{"compound": "amorphous Ga-Zn-O with Ga:Zn = 2:1", "system": "Ga atom (bonded to 4 O at 1.83 to 1.87 Å) (the lower in coupling of 2 such), defect-free, quenched sample 5", "method": "DFT-r2SCAN", "remark": "such values missed their lab check; a learned potential made the glass", "⁷¹Ga quadrupolar coupling constant C_Q [MHz]": -12.8, "EFG tensor asymmetry": 0.66}
{"compound": "amorphous Ga-Zn-O with Ga:Zn = 5:1", "system": "Ga atom (bonded to 5 O; 3.27 Å from the defect) at an O vacancy holding two H (charge 0; as two H on metals; the missing O was bonded to 3 Ga; nearest metals Ga at 1.9 Å, Ga at 2.1 Å, Ga at 2.6 Å, Ga at 3.0 Å and Ga at 3.4 Å)", "method": "HSE06 on r2SCAN geometries", "remark": "such values missed their lab check; a learned potential made the glass", "⁷¹Ga quadrupolar coupling constant C_Q [MHz]": -17.4}
{"compound": "amorphous Ga2O3", "system": "Ga atom (bonded to 4 O; 2.50 Å from the defect) at an O vacancy (charge +2; the missing O was bonded to 3 Ga; nearest metals Ga at 1.8 Å, Ga at 2.5 Å, Ga at 2.5 Å, Ga at 2.5 Å and Ga at 3.1 Å)", "method": "DFT-r2SCAN", "remark": "such values missed their lab check; a learned potential made the glass; includes a lasting rearrangement of the glass", "⁷¹Ga quadrupolar coupling constant C_Q [MHz]": -13.4, "EFG tensor asymmetry": 0.13}
{"compound": "amorphous In-Ga-O with In:Ga = 1:5", "system": "Ga atom (bonded to 4 O; 3.34 Å from the defect) at interstitial H (charge -1; as a hydroxyl; nearest metals Ga at 2.3 Å, Ga at 2.5 Å, Ga at 2.6 Å, Ga at 2.7 Å and Ga at 2.7 Å)", "method": "LAK on r2SCAN geometries", "remark": "such values missed their lab check; a learned potential made the glass; metals trap two of the electrons, and in HSE06 such forms are almost never as stable as charge +1; includes a lasting rearrangement of the glass", "⁷¹Ga quadrupolar coupling constant C_Q [MHz]": 16.8}
{"compound": "amorphous phase of In-Ga-Zn-O with 1:4:1 cation stoichiometry", "system": "Ga atom (bonded to 4 O; to 5 O without the defect; 2.30 Å from the defect) at an O vacancy with one H 3.1 Å away (charge -1; as H on metal; the missing O was bonded to 3 Ga; the metals nearest to the vacant site are Ga at 1.6 Å, Ga at 2.3 Å, Ga at 2.6 Å, Ga at 3.0 Å and Zn at 3.2 Å)", "method": "DFT-r2SCAN", "remark": "such values missed their lab check; a learned potential made the glass; it may ionize in a larger cell; metals trap two of the electrons, and in HSE06 such forms are almost never as stable as charge +1; includes a lasting rearrangement of the glass", "⁷¹Ga quadrupolar coupling constant C_Q [MHz]": -11.8, "EFG tensor asymmetry": 0.36}
{"compound": "amorphous In-Ga-Zn oxide (In:Ga:Zn = 1:2:1)", "system": "Ga atom (bonded to 4 O; 3.22 Å from the defect) at interstitial H (charge -1; as H on metal; nearest metals Ga at 1.6 Å, Zn at 2.1 Å, In at 2.8 Å, Zn at 3.0 Å and Zn at 3.2 Å)", "method": "DFT-r2SCAN", "remark": "such values missed their lab check; a learned potential made the glass; usually not the lowest form at this charge", "⁷¹Ga quadrupolar coupling constant C_Q [MHz]": -22.1, "EFG tensor asymmetry": 0.70}